Cs3GaSe3 [P21/c] / r2SCAN+rVV10 / crystallographic density Dx 4.52 g cm⁻³ / energy relative to competing phases -20 meV/atom / crystal binding energy relative to isolated atoms 3.24 eV per atom
CuRuS4Ta2 [P-1] / DFT (r2SCAN) / crystallographic density Dx 7.47 g cm⁻³ / energy relative to competing phases 137 meV/atom / crystal binding energy relative to isolated atoms 5.56 eV per atom / D(EF) 0.31 per eV per atom
scheelite-type O4PbW / r2SCAN+rVV10 / crystallographic density Dx 8.52 g cm⁻³ / energy relative to competing phases -74 meV/atom / crystal binding energy relative to isolated atoms 5.92 eV per atom [experiment: density 8.3 g/cm³ (scheelite, single crystal)]
Zr2AsTe2 [R-3m] / r2SCAN+rVV10 / crystallographic density Dx 6.50 g cm⁻³ / energy relative to competing phases -18 meV/atom / crystal binding energy relative to isolated atoms 5.20 eV per atom / D(EF) 0.34 per eV per atom
B2Rh3Sc [P6/mmm] / DFT (r2SCAN) / crystallographic density Dx 8.27 g cm⁻³ / energy relative to competing phases 23 meV/atom / crystal binding energy relative to isolated atoms 6.14 eV per atom / D(EF) 0.40 per eV per atom
KVO2(OH)2 [Fdd2] / DFT (r2SCAN) / crystallographic density Dx 2.41 g cm⁻³ / energy relative to competing phases 18 meV/atom / crystal binding energy relative to isolated atoms 4.66 eV per atom
BCl2NSr [P321] / r2SCAN+rVV10 / crystallographic density Dx 2.68 g cm⁻³ / energy relative to competing phases 76 meV/atom / crystal binding energy relative to isolated atoms 5.38 eV per atom
CdTe / DFT-PBE / crystallographic density Dx 5.50 g cm⁻³ / crystal binding energy relative to isolated atoms 2.04 eV per atom [experiment: density 5.85 g/cm³ (cubic), cohesive energy 96 kcal/mol (four-coordinate structure)]
Al2O7Rh2Zn [P-1] / DFT (r2SCAN) / crystallographic density Dx 5.88 g cm⁻³ / energy relative to competing phases 104 meV/atom / crystal binding energy relative to isolated atoms 5.24 eV per atom
NdO6RbTi2 [P4/mmm] / DFT (r2SCAN) / crystallographic density Dx 4.53 g cm⁻³ / energy relative to competing phases 46 meV/atom
CoNi2Ta [Ama2] / DFT (r2SCAN) / crystallographic density Dx 12.44 g cm⁻³ / crystal binding energy relative to isolated atoms 5.76 eV per atom / D(EF) 0.432 per eV per atom
Pt2RuSc3Sn3 [P-62m] / DFT (r2SCAN) / crystallographic density Dx 9.54 g cm⁻³ / energy relative to competing phases -8 meV/atom / crystal binding energy relative to isolated atoms 5.33 eV per atom / D(EF) 0.39 per eV per atom
O5PSb [C2/c] / DFT (r2SCAN) / crystallographic density Dx 4.43 g cm⁻³ / energy relative to competing phases -105 meV/atom / crystal binding energy relative to isolated atoms 4.82 eV per atom
Al2CaNi4 [P4_2/mnm] / DFT-PBE / crystallographic density Dx 5.39 g cm⁻³ / energy relative to competing phases 101 meV/atom / crystal binding energy relative to isolated atoms 4.33 eV per atom / D(EF) 0.57 per eV per atom
KNb2Se4 [Pmm2] / DFT (r2SCAN) / crystallographic density Dx 4.97 g cm⁻³ / energy relative to competing phases -47 meV/atom / crystal binding energy relative to isolated atoms 4.62 eV per atom / D(EF) 0.38 per eV per atom
I2Sn [R-3m] / rev-vdW-DF2 / crystallographic density Dx 5.05 g cm⁻³ / energy relative to competing phases -260 meV/atom [experiment: I2Sn (C2/m): density 5.285 g/cm³]
RuB [P-6m2] / DFT (r2SCAN) / crystallographic density Dx 9.24 g cm⁻³ / energy relative to competing phases -58 meV/atom / crystal binding energy relative to isolated atoms 6.60 eV per atom / D(EF) 0.25 per eV per atom
IOY [R-3m] / rev-vdW-DF2 / crystallographic density Dx 5.49 g cm⁻³
MgMoO3 [P-1] / DFT (r2SCAN) / crystallographic density Dx 5.27 g cm⁻³ / energy relative to competing phases 45 meV/atom
KH4F5 [I-42m] / r2SCAN+rVV10 / crystallographic density Dx 1.87 g cm⁻³ / energy relative to competing phases 31 meV/atom / crystal binding energy relative to isolated atoms 3.47 eV per atom [experiment: KH4F5 (scheelite type, I41/a): density 1.7 g/cm³ (single crystal, X-ray density, single-crystal X-ray diffraction)]
marcasite-type NiSb2 / DFT (r2SCAN) / crystallographic density Dx 7.92 g cm⁻³ / energy relative to competing phases -22 meV/atom / crystal binding energy relative to isolated atoms 3.44 eV per atom / D(EF) 0.42 per eV per atom [experiment: density 7.979 g/cm³ (marcasite, 298 K)]
Ba2Pd2In [C2/c] / DFT (r2SCAN) / crystallographic density Dx 7.08 g cm⁻³ / energy relative to competing phases -9 meV/atom / crystal binding energy relative to isolated atoms 3.59 eV per atom / D(EF) 0.32 per eV per atom
GdO2Rb [R-3m] / DFT (r2SCAN) / crystallographic density Dx 6.44 g cm⁻³ / energy relative to competing phases -113 meV/atom / crystal binding energy relative to isolated atoms 5.48 eV per atom
Te6ThZr [Pm] / r2SCAN+rVV10 / crystallographic density Dx 6.87 g cm⁻³ / energy relative to competing phases 39 meV/atom / crystal binding energy relative to isolated atoms 4.37 eV per atom
Ba2MnNiO6 [P-3m1] / r2SCAN+U / crystallographic density Dx 5.96 g cm⁻³ / energy relative to competing phases 0 meV/atom
ScAlO3 [R3c] / DFT (r2SCAN) / crystallographic density Dx 4.08 g cm⁻³ / energy relative to competing phases 54 meV/atom / crystal binding energy relative to isolated atoms 6.76 eV per atom [experiment: ScAlO3 (perovskite, Pnma): density 4.28 g/cm³]
ferroelectric NNaO2 / DFT (r2SCAN) / crystallographic density Dx 2.21 g cm⁻³ / energy relative to competing phases 29 meV/atom / crystal binding energy relative to isolated atoms 3.82 eV per atom [experiment: density 2.168 g/cm³ (given as specific gravity)]
Ca2HLa2Ni6 [Cm], spin polarization neglected / DFT (r2SCAN) / crystallographic density Dx 6.34 g cm⁻³ / crystal binding energy relative to isolated atoms 4.07 eV per atom / D(EF) 0.659 per eV per atom
NiSi3Th [I4mm] / DFT (r2SCAN) / crystallographic density Dx 7.57 g cm⁻³ / energy relative to competing phases 83 meV/atom / crystal binding energy relative to isolated atoms 5.53 eV per atom / D(EF) 0.40 per eV per atom
AlO4Sb [Cmmm] / DFT (r2SCAN) / crystallographic density Dx 5.77 g cm⁻³ / energy relative to competing phases 7 meV/atom / crystal binding energy relative to isolated atoms 5.22 eV per atom
Ce2N2Te [C2/m] / r2SCAN+rVV10 / crystallographic density Dx 7.11 g cm⁻³ / energy relative to competing phases 49 meV/atom / crystal binding energy relative to isolated atoms 5.93 eV per atom
ClEu2O4Pa [P4/mmm] / DFT (r2SCAN) / crystallographic density Dx 7.78 g cm⁻³ / energy relative to competing phases 8 meV/atom / crystal binding energy relative to isolated atoms 6.39 eV per atom / D(EF) 0.15 per eV per atom